First-principles data

At the GGA-PBE level, a two-dimensional crystal of Mg2SnBr6 (-3% biaxial strain in its plane) shows an energy relative to the unstrained structure of 10.08 meV/atom and a mean in-plane 2D stress (positive = tensile) of -1.171 N/m.
According to Tersoff (force field), 10H-SiC (space group P3m1) (-1% uniaxial strain along [1-100]) has an energy relative to the unstrained structure of 1.441 meV/atom and a stress along the uniaxial loading direction (positive for tension) of -4.704 GPa.
According to GFN1-xTB (tight binding), 2H-GaP (-1.5% biaxial strain in the (0001) plane) has an energy relative to the unstrained structure of 5.236 meV/atom and a mean in-plane stress σ_∥ (positive = tensile) of -2.522 GPa.
At the PET-OMAD-S (machine-learned potential) level, InVC2 (space group R3m) (+4.5% biaxial strain in the (11-20) plane) shows an energy relative to the unstrained structure of 36.27 meV/atom and a mean in-plane stress σ_∥ (positive = tensile) of 9.312 GPa.